First-principles data

## In$_{5}$Ga$_{5}$Sn [P$\bar{6}$m2, #187]
DFT-r2SCAN results
N_5s(E$_{F}$) of In in states/(eV·In atom): 0.13
N_5p(E$_{F}$) of In in states/(eV·In atom): 0.30
N_4s(E$_{F}$) of Ga in states/(eV·Ga atom): 0.11
N_4p(E$_{F}$) of Ga in states/(eV·Ga atom): 0.29
N_5s(E$_{F}$) of Sn in states/(eV·Sn atom): 0.10
N_5p(E$_{F}$) of Sn in states/(eV·Sn atom): 0.42